Calculated properties

Compound, Symmetry, Functional, Remark, Energy of mixing from BaZn2AlSn and BaZn2GaSn in the I4mm structure [meV/atom]
Ba2Zn4AlGaSn2, Amm2, optB88-vdW, doubtful: it includes the strain energy of another functional's geometry, 0.598